Calculations on the band of the antisymmetric deformation of SiH3 bonded to Si (2 modes per cell) at the reacting site after the step Si2H6(g) → Si2H5* + H* (at the two atoms of one dimer (bare Si and bare Si)) on otherwise H-passivated Si(001)-(2×1) surface (cell covering 2.4 square nanometres) with DFT (PBEsol) (remark: not checked against measurements; the product may have lower forms; rough, from few k-points) yield an infrared intensity per cell, sum of the two in-plane polarizations of 91 km/mol.
With HSE06-D3(BJ), we obtain for the band of the rock of NH2 bonded to Si (2 modes per cell) at the reacting site before the step N-H* + SiMe3Cl → N-SiMe2Cl* + CH4 on β-Si3N4(0001) with 6.0 NH2/nm² and 6.0 NH/nm² (cell covering 1.5 square nanometres) (remark: not checked against measurements; less sure, as it couples to atoms that were held) an IIR per cell (E ⊥ surface) of 4.5 km/mol.
Calculations on the band of the antisymmetric Si-F stretch of F bonded to Si (one mode per cell) on amorphous SiO2 with 4.1 F per nm² (1.5 nm² cell) with r2SCAN+rVV10 (remark: not checked against measurements; one small patch, and a learned potential made the glass) yield an IIR per cell (E ⊥ surface) of 100 km/mol.
Calculations on the band of the Mo-O stretch of O bonded to Ge and Mo (mixed with the Ge-O stretch of O bonded to Ge and Mo; one mode per cell) at the reacting site after the step O-H* + MoO2Cl2 → O-MoO2Cl* + HCl on (2×1)-reconstructed Ge(100) surface with each dimer capped by one OH and one H and all OH on the same side of the row (cell covering 1.3 square nanometres) with DFT (PBEsol) (remark: not checked against measurements; the product may have lower forms) yield an IIR per cell (E ⊥ surface) of 59 km/mol.